First-principles data

At the DFT-r2SCAN level, Pd3 Pt4 Zn1 (space group C2/m) shows an abs. cross section per particle volume (small sphere in water, 400–700 nm) of 15 μm²/μm³ and an abs. cross section per particle volume (small sphere in water, 700–1350 nm) of 2.6 μm²/μm³.
According to DFT-r2SCAN, Y3AuZn3 (space group Imm2) has an Y 4d PDOS at EF (states/eV/Y atom) of 1.12, an Au 5d PDOS at EF (states/eV/Au atom) of 0.069 and a Zn 3d PDOS at EF (states/eV/Zn atom) of 0.012.